Compound	Symmetry	Case	Functional	Result
Ca₂Sb₂O₂Se₃ (001) surface	C2/m, no. 12	terminated by half a plane of Se over Sb	r2SCAN meta-GGA	Se surface-atom displacement along the outward normal, referenced to the slab center -0.13 Å
Y₄N₂Te₃ (001) surface	P2₁/c, no. 14	terminated by Te over 2 Te	r2SCAN+rVV10	Te surface-atom displacement along the outward normal, referenced to the slab center 0.71 Å
Al₂NiHo (001) surface	Cmcm, no. 63	terminated by Al over HoNi	r2SCAN meta-GGA	Al surface-atom displacement along the outward normal, referenced to the slab center -0.11 Å
BeCu₂SiS₄ (102) surface	I4̄2m, no. 121	terminated by BeCu2SiS4 over BeCu2SiS4	r2SCAN meta-GGA	Be surface-atom displacement along the outward normal, referenced to the slab center -0.44 Å; Si surface-atom displacement along the outward normal, referenced to the slab center -0.71 Å; Cu surface-atom displacement along the outward normal, referenced to the slab center -0.43 Å
InHf₆N (101̄1) surface	R3̄, no. 148	terminated by half a plane of In over Hf	r2SCAN meta-GGA	In surface-atom displacement along the outward normal, referenced to the slab center -0.17 Å
GaInZn₂O₅ (101̄2) surface	P6₃/mmc, no. 194	terminated by half a plane of O over O, half a plane of Ga, Zn, half a plane of O and O	r2SCAN meta-GGA	O surface-atom displacement along the outward normal, referenced to the slab center 0.69 Å
orthorhombic bismuth niobate (121) surface	-	terminated by O over O and 2 O	r2SCAN meta-GGA	O surface-atom displacement along the outward normal, referenced to the slab center -0.34 Å
SnPdNd (101) surface	Pnma, no. 62	terminated by Nd over SnPdNd	r2SCAN meta-GGA	Nd surface-atom displacement along the outward normal, referenced to the slab center -0.17 Å
SnSe₂ (tin(IV) selenide)	R3̄m, no. 166	(101̄7) surface, terminated by Se over Sn	r2SCAN+rVV10	Se surface-atom displacement along the outward normal, referenced to the slab center -0.10 Å
AuCa₃ (001) surface	Pnma, no. 62	terminated by Au over Ca	r2SCAN meta-GGA	Au surface-atom displacement along the outward normal, referenced to the slab center -1.10 Å
KN₃H₈ (110) surface	C222₁, no. 20	terminated by H over H and NH₃	r2SCAN+rVV10	H surface-atom displacement along the outward normal, referenced to the slab center 0.20 Å
Zr₂Y₃N₄ (0001) surface	P3̄m1, no. 164	terminated by Y over N and Zr	r2SCAN+rVV10	Y surface-atom displacement along the outward normal, referenced to the slab center -0.02 Å
Ga₇MgLa₂ (112) surface	P4̄m2, no. 115	terminated by 2 Ga over La₂MgGa₃	r2SCAN meta-GGA	Ga surface-atom displacement along the outward normal, referenced to the slab center -0.02 Å
FeMgSi₂O₆ (110) surface	C2/c, no. 15	terminated by O over Fe	r2SCAN+U	O surface-atom displacement along the outward normal, referenced to the slab center 0.00 Å
Mo₄Gd₄O₁₁ (010) surface	Pbam, no. 55	terminated by Gd over Gd and 4 O	r2SCAN+U	Gd surface-atom displacement along the outward normal, referenced to the slab center -0.23 Å
C49 zirconium disilicide (001) surface	-	terminated by ZrSi₂ over ZrSi₂	r2SCAN meta-GGA	Zr surface-atom displacement along the outward normal, referenced to the slab center -0.07 Å
Ti4InN	Cmcm	(010) surface, ending in half a plane of Ti over TiInN	r2SCAN meta-GGA	Ti surface-atom displacement along the outward normal, referenced to the slab center -0.18 Å
β-MoSi2	P6222	(10-11) surface, ending in half a plane of Si over Si	r2SCAN meta-GGA	Si surface-atom displacement along the outward normal, referenced to the slab center -0.11 Å
2H-gallium(III) phosphide (101̄0) surface	-	terminated by GaP over GaP	r2SCAN meta-GGA	Ga surface-atom displacement along the outward normal, referenced to the slab center -0.48 Å; P surface-atom displacement along the outward normal, referenced to the slab center 0.19 Å
Nb₇B₄C₄ (011) surface	Immm, no. 71	terminated by B over B and Nb	r2SCAN meta-GGA	B surface-atom displacement along the outward normal, referenced to the slab center -0.05 Å
KCuO₂ (potassium cuprate(III))	Cmcm, no. 63	(010) surface, terminated by K over 2 O	r2SCAN meta-GGA	K surface-atom displacement along the outward normal, referenced to the slab center -0.18 Å
hexagonal InNi₂ (112̄0) surface	-	terminated by InNi2 over InNi2	r2SCAN meta-GGA	Ni surface-atom displacement along the outward normal, referenced to the slab center -0.16 Å; In surface-atom displacement along the outward normal, referenced to the slab center 0.37 Å
Rh₂BaGe₄S₆ (001) surface	Pbca, no. 61	terminated by GeS over Ge	r2SCAN meta-GGA	Ge surface-atom displacement along the outward normal, referenced to the slab center 0.02 Å; S surface-atom displacement along the outward normal, referenced to the slab center -0.11 Å
ScZrIn	P63/mmc	(10-10) surface, ending in ScIn over 2 Zr	r2SCAN meta-GGA	In surface-atom displacement along the outward normal, referenced to the slab center -0.07 Å; Sc surface-atom displacement along the outward normal, referenced to the slab center 0.07 Å